Computed values

Compound & System & Theory & Remark & net charge on that O (Bader partitioning) [e] \\
\hline
O_i in a melt-quenched a-InGaZnO4 model, dT/dt = -270 K/ps during the quench & charge -1, with O bonded to Zn at 2.09 Å, Ga at 2.13 Å, In at 2.28 Å, In at 2.34 Å & r2SCAN meta-GGA & a learned potential made the glass & -1.12 \\